* trigonal AlO6PbSb [P-31c]: HSE06 calculated minimum vertical gap between the valence and conduction bands 2.01 eV, calculated band gap including spin-orbit coupling 1.96 eV, calculated lowest direct energy gap with spin–orbit effects 2.04 eV
* tetragonal In2P4SnZn [I-42m]: HSE06 calculated minimum vertical gap between the valence and conduction bands 1.46 eV, calculated band gap including spin-orbit coupling 1.43 eV, calculated lowest direct energy gap with spin–orbit effects 1.43 eV